Simulation summary

Formula	Method	Result
CaCN₂ (011̄2)/B₆O (011̄2) interface	r²SCAN+rVV10 with HSE06 band edges	Ev(CaCN₂) - Ev(B₆O) -1.43 eV; Ec(CaCN₂) - Ec(B₆O) 0.62 eV
Cs₂HgO₂ (110)/ZnSe (110) interface	r²SCAN+rVV10 with HSE06 band edges	Ev(Cs₂HgO₂) - Ev(ZnSe) -0.93 eV; Ec(Cs₂HgO₂) - Ec(ZnSe) 0.14 eV